DFT results

1. Y$_4$Ni$_3$Zn (Pmm2): DFT (r2SCAN) r²SCAN fraction of the positive part of CTE(300 K) compensated by modes with γ$_i$ < 0 0.00 %, α$_V$/3 at 300 K (r2SCAN, full QHA) 12.8 10⁻⁶/K
2. MgTeO$_4$ (P2$_1$/c), wavelength: 193: hybrid DFT (HSE06) refractive index n at 193 nm from the HSE06 band structure 2.09, birefringence at 193 nm from the HSE06 band structure 0.156
3. LaZn$_2$Al$_2$ (I4/mmm): DFT (r2SCAN) r2SCAN electron-phonon resistivity at 300 K in the lowest-resistivity direction, including any SOC correction 11.51 μΩ·cm
4. Gd$_2$Co$_2$Zn(010) surface (Immm): DFT (r2SCAN) vacuum work function 3.54 eV
5. AuAlSe$_2$ (I$\bar{4}$2d): HSE06 with spin-orbit coupling where it matters, over all directions electron band mass 0.12 m₀
6. Pr$_2$Ni$_2$In (P4/mbm): DFT (r2SCAN) E$_{form}$ -0.41 eV per atom
7. BaSr$_2$Y$_6$O$_{12}$ (P$\bar{6}$): hybrid DFT (HSE06) calculated direct band gap 4.43 eV
8. Cr2TiTe4 (C2/m): DFT (r2SCAN) shear modulus 34 GPa, elastic modulus 85 GPa
9. Li$_3$BN$_2$ (P4$_2$/mnm): DFT (r2SCAN) bulk elastic modulus 75 GPa
10. LiSmS$_2$ (R$\bar{3}$m): hybrid DFT (HSE06) (remark: 4f levels left out) calculated E$_{gap}$ 2.69 eV
11. YPS (Pnma): Boltzmann equation in the hybrid HSE06 HSE06 BTE fraction of phonon thermal conductivity arising from intermode tunneling at 300 K 3.29 %, max-to-min anisotropy ratio of the phonon thermal conductivity at 300 K from HSE06 BTE calculations 2.42, smallest principal value of the HSE06 BTE lattice thermal conductivity tensor at 300 K 3.88 W/(m K), mean relative phonon linewidth at 300 K (BTE, HSE06) 0.90 %, orientation-averaged phonon thermal conductivity at 300 K calculated with the HSE06 hybrid functional 6.91 W/(m K)
12. Sr$_3$Ga$_2$O$_6$ (R$\bar{3}$): hybrid DFT (HSE06) high-frequency dielectric constant ε$_∞$ 3.07, lowest optical phonon frequency at Γ -92 cm-1, highest phonon frequency at Γ with the non-analytical term correction 816 cm-1
13. K$_2$Zn$_3$SiAs$_4$ (Ibam): DFT (r2SCAN) bulk elastic modulus 33 GPa
14. Y4BiTe3 (R-3m): r²SCAN+D4, from the optical spectrum intraband plasma frequency 4.47 eV
15. wolframite InTaO$_4$ (P2/c): r²SCAN+rVV10 calculated E$_{gap}$ 4.29 eV
16. Ba$_2$LuBiO$_6$ (R$\bar{3}$): r²SCAN0, of the electrons alone, at long wavelengths optical birefringence 0.008, refraction index 1.985